Measurements on unstrained Mg (P63/mmc) find a resistivity of 3.94 μΩ cm (single crystal, along c, 300 K) and an electron–phonon coupling constant of 0.35 (recommended thermodynamic lambda). Measurements on unstrained Mg (hexagonal, P63/mmc) find a resistivity of 4.5 μΩ cm (single crystal, in the basal plane, 298 K).
Q: What does r²SCAN give for hexagonal close-packed magnesium (+3% biaxial strain in (0001), no Poisson relaxation)?
A: The e-ph resistivity at 300 K (I ∥ ab) is 4.837 uOhm cm, the c-axis electron-phonon resistivity at 300 K is 4.565 uOhm cm, the electron-phonon coupling strength λ is 0.266 and the electronic MFP λe (T = 300 K) is 23.70 nm.